Within PBEsol, tetragonal Na1 Nb1 Rb2 Se4 (I-42m) is found to have a volume of 31.0 Å³/atom.